Calculated properties

a-InGaZnO<sub>4</sub> (6.9 OH/nm²), surface Ga atom (bonded to 4 O, and to O of the adsorbate; 2.3 Å below the adsorbate-free surface's top heavy atom) beside intact adsorbed iPrOH, adsorbate coverage of 0.86 per nm²; HSE06 ΔSCF on r2SCAN+rVV10 geometries (remark: its lab check passed, but had no case like this; one small patch, and a learned potential made the glass; the surface is metastable, as it has a lower form); Ga 2p3/2 relative binding energy (substrate line set to zero) 0.57 eV